{"compound": "SrCu2Ge2", "space_group": "I4/mmm", "method": "PBEsol", "remark": "without LO-TO splitting", "highest phonon wavenumber at q = 0 (without LO–TO splitting) [cm⁻¹]": 214}
{"compound": "Sr₂TeO", "space_group": "P4/mmm, No. 123", "method": "LDA", "V/N [Å^3/atom]": 27.2}
{"compound": "ScPt", "space_group": "Pm-3m", "system": "on the lattice of ScCu", "method": "rVV10", "DOS within ~0.2 eV of E_F [states/eV per atom]": 0.648, "orientationally averaged unscreened plasma frequency [eV]": 7.256, "direction-averaged ρλ [10⁻¹⁶ Ω m²]": 7.105}
{"compound": "Ti-Ru-Mo compound Ti₂RuMo", "space_group": "P4/mmm, No. 123", "method": "PBEsol", "volumetric mass density [g/cm³]": 8.275, "average distance from each atom to its closest neighbor [Å]": 2.662, "lattice parameter a [Å]": 3.070, "unit cell dimension c [Å]": 6.234, "average distance from the Mo site to its 8 nearest neighbors [Å]": 2.693}